Computed values

1. AsFe₃Ga [P-6m2]: r2SCAN+SOC local orbital moment on Ga for spin quantisation along the c axis -0.005 Bohr magnetons, local orbital moment on As for spin quantisation along the c axis 0.007 Bohr magnetons, m_orb(Ga) for M ∥ a -0.003 Bohr magnetons
2. CrTi₄Zn₃ [P4/mmm]: r2SCAN+SOC local orbital moment on Cr for spin quantisation along the c axis -0.008 Bohr magnetons, m_orb(Cr) for M ∥ a -0.007 Bohr magnetons
3. BrMnO₂Sr [Cmcm]: r2SCAN+SOC m_orb(Mn) for M ∥ a -0.001 Bohr magnetons
4. FeNa₂O₃ [P-1]: r2SCAN+SOC orbital moment μ_L of Fe for spins parallel to [1 −0.79 −0.60] 0.002 Bohr magnetons, orbital moment μ_L of Fe for spins parallel to [0.16 −0.93 1] 0.017 Bohr magnetons
5. FeGa₂Ge₄La₂ [I4/mmm]: r2SCAN+SOC orbital magnetic moment of iron with spins along [110] 0.083 Bohr magnetons, orbital magnetic moment of iron with spins along [1 −1 0] 0.078 Bohr magnetons
6. RbKCoO3 [P21/m]: r2SCAN+SOC orbital moment μ_L of Co for spins parallel to [1 0 −0.82] 0.044 Bohr magnetons
7. CrGe₂Ni₉ [P4/mmm]: r2SCAN+SOC local orbital moment on Cr for spin quantisation along the c axis -0.004 Bohr magnetons, m_orb(Cr) for M ∥ a 0.004 Bohr magnetons
8. Ga₂Ir₄NiZn [P4/mmm]: r2SCAN+SOC local orbital moment on Ni for spin quantisation along the c axis 0.039 Bohr magnetons, local orbital moment on Ir for spin quantisation along the c axis 0.039 Bohr magnetons, orbital magnetic moment of nickel with spins along [110] 0.058 Bohr magnetons, orbital magnetic moment of iridium with spins along [110] 0.032 Bohr magnetons
9. As₄CrV₂ [C2/m]: r2SCAN+SOC orbital moment μ_L of V for spins parallel to [0.84 0 1] -0.013 Bohr magnetons, orbital moment μ_L of Cr for spins parallel to [0.84 0 1] -0.014 Bohr magnetons, Cr orbital magnetic moment (spin quantization axis along b) -0.013 Bohr magnetons
10. Ba₂MnNbS₆ [Fm-3m]: r2SCAN+SOC local orbital moment on Mn for spin quantisation along the c axis 0.006 Bohr magnetons, m_orb(Mn) for M ∥ a 0.006 Bohr magnetons
11. YScMgCo [P4mm]: r2SCAN+SOC local orbital moment on Y for spin quantisation along the c axis -0.005 Bohr magnetons, m_orb(Y) for M ∥ a -0.005 Bohr magnetons
12. Fe₁₄GeMo [Cmmm]: r2SCAN+SOC local orbital moment on Mo for spin quantisation along the c axis 0.022 Bohr magnetons, Mo orbital magnetic moment (spin quantization axis along b) 0.007 Bohr magnetons
13. CoFe₂Mn [I4/mmm]: r2SCAN+SOC local orbital moment on Mn for spin quantisation along the c axis 0.015 Bohr magnetons, local orbital moment on Fe for spin quantisation along the c axis 0.053 Bohr magnetons, m_orb(Mn) for M ∥ a 0.013 Bohr magnetons, m_orb(Fe) for M ∥ a 0.048 Bohr magnetons
14. Ni₅Ti₆V [P2/m]: r2SCAN+SOC orbital moment μ_L of V for spins parallel to [1 0 −0.06] -0.015 Bohr magnetons
15. Al₅FeTi [P4/mmm]: r2SCAN+SOC local orbital moment on Fe for spin quantisation along the c axis 0.035 Bohr magnetons, m_orb(Fe) for M ∥ a 0.043 Bohr magnetons
16. MnPt₅ [P-62m]: r2SCAN+SOC local orbital moment on Mn for spin quantisation along the c axis 0.040 Bohr magnetons, m_orb(Mn) for M ∥ a 0.037 Bohr magnetons
17. La21Mn8C12Bi7 [Fm-3m]: r2SCAN+SOC orbital magnetic moment of manganese with spins along [1 −1 −1] 0.003 Bohr magnetons, orbital magnetic moment of manganese with spins along [110] -0.004 Bohr magnetons
18. BiCl₆Mn [C2]: r2SCAN+SOC Mn orbital magnetic moment (spin quantization axis along b) -0.004 Bohr magnetons, orbital moment μ_L of Mn for spins parallel to [0.85 0 1] -0.003 Bohr magnetons
19. K₃LiNiO₄ [C2/c]: r2SCAN+SOC orbital moment μ_L of Ni for spins parallel to [1 0 0.54] 0.082 Bohr magnetons, orbital moment μ_L of Ni for spins parallel to [−0.03 0 1] 0.053 Bohr magnetons
20. CrHf₂Pd [P4/mmm]: r2SCAN+SOC local orbital moment on Hf for spin quantisation along the c axis -0.027 Bohr magnetons, m_orb(Hf) for M ∥ a -0.028 Bohr magnetons
21. Zr6MnAl2 [P-62m]: r2SCAN+SOC local orbital moment on Mn for spin quantisation along the c axis 0.002 Bohr magnetons, m_orb(Mn) for M ∥ a -0.003 Bohr magnetons
22. Ni5Pd2Pt5 [C2/m]: r2SCAN+SOC orbital moment μ_L of Pd for spins parallel to [0.70 0 1] 0.011 Bohr magnetons, orbital moment μ_L of Pd for spins parallel to [−0.85 0 1] 0.013 Bohr magnetons
23. Ca₂MnO₆Ti [I4/m]: r2SCAN+SOC local orbital moment on Mn for spin quantisation along the c axis -0.014 Bohr magnetons, m_orb(Mn) for M ∥ a -0.015 Bohr magnetons
24. Ti2Co2Sn [R-3m]: r2SCAN+SOC local orbital moment on Ti for spin quantisation along the c axis -0.015 Bohr magnetons, m_orb(Ti) for M ∥ a -0.012 Bohr magnetons
25. GaIrMn₂ [P4/mmm]: r2SCAN+SOC m_orb(Mn) for M ∥ a 0.042 Bohr magnetons
26. FeNiPdPt [I-4m2]: r2SCAN+SOC m_orb(Pd) for M ∥ a 0.017 Bohr magnetons, m_orb(Pt) for M ∥ a 0.113 Bohr magnetons
27. Fe₃SiV₂ [P6₃/mmc]: r2SCAN+SOC local orbital moment on Fe for spin quantisation along the c axis 0.041 Bohr magnetons, m_orb(Fe) for M ∥ a 0.043 Bohr magnetons
28. GeNiOPo [P4/nmm]: r2SCAN+SOC local orbital moment on Po for spin quantisation along the c axis 0.007 Bohr magnetons, m_orb(Po) for M ∥ a 0.008 Bohr magnetons
29. Fe₄Pd₅Rh₂ [C2/m]: r2SCAN+SOC Rh orbital magnetic moment (spin quantization axis along b) 0.063 Bohr magnetons, orbital moment μ_L of Rh for spins parallel to [0.58 0 1] 0.067 Bohr magnetons
30. AlFe₂GaIr₂Zr₂ [P-4m2]: r2SCAN+SOC local orbital moment on Fe for spin quantisation along the c axis 0.059 Bohr magnetons, m_orb(Fe) for M ∥ a 0.064 Bohr magnetons, m_orb(Ir) for M ∥ a 0.009 Bohr magnetons
31. CFeMn₂Ta [P4/mmm]: r2SCAN+SOC local orbital moment on Mn for spin quantisation along the c axis 0.020 Bohr magnetons, m_orb(Fe) for M ∥ a 0.036 Bohr magnetons
32. Ni₂Se₃ [P-31c]: r2SCAN+SOC orbital magnetic moment of selenium with spins along [1 −1 0] 0.005 Bohr magnetons